According to DFT (PBEsol), cubic CmCo2 (space group Fd-3m) (remark: not the ground state) has a density of states within about 0.2 eV of the Fermi level of 1.302 states/eV per atom, a spin polarisation near the Fermi level of -24.72 %, a shear modulus (Hill average) of 33.16 GPa, a Young's modulus (Hill average) of 90.36 GPa, an elastic constant C11 of 154.2 GPa and an elastic constant C12 of 86.89 GPa.
At the hybrid DFT (HSE06) level, rhombohedral CsBa2O6At (space group R-3) shows an elastic Debye temperature of 216.0 K.
At the DFT (PBEsol) level, orthorhombic In2TeS (space group Pmn21) (+2.4% uniaxial deformation along [001], cell otherwise fixed) shows a mean distance to the nearest neighbour of 2.650 Å, a shortest distance from In to its first shell of neighbours of 2.568 Å and a longest distance from In to its first shell of neighbours of 2.885 Å.
At the hybrid DFT (HSE06) level, rhombohedral CsAcSeTe (space group R3m) (-2.4% uniaxial deformation along [0001], cell otherwise fixed) shows a calculated band gap of 2.69 eV.
At the SevenNet-0 (machine-learned potential) level, KLiPdF6 (space group P312) shows an energy of formation of -2.07 eV/atom.
At the DFT (PBEsol) level, tetragonal TiHf2CN2 (space group I4mm) (remark: without LO-TO splitting) shows a top optical phonon of 619 cm-1.
According to WC, tetragonal Cs2KZrOBr5 (space group I4mm) has a volume of 34.6 Å³/atom.
At the BLYP level, tetragonal HfZrW2Ge2 (space group I4mm) shows a calculated band gap of 0.00 eV.
According to SOGGA, monoclinic KAgZn3S4 (space group Cm) (remark: doubtful: it includes the strain energy of another functional's geometry) has an energy of formation of -0.66 eV/atom.
According to hybrid DFT (HSE06), tetragonal IrPt (space group P4/nmm) has an energy of formation of 0.01 eV/atom.
According to DFT (r2SCAN), orthorhombic GeSi3O8 (space group Cmmm) has a volume of 8.2 Å³/atom.
At the WC level, hexagonal Nb5AlC2 (space group P-6m2) shows a density of states within about 0.2 eV of the Fermi level of 0.605 states/eV per atom.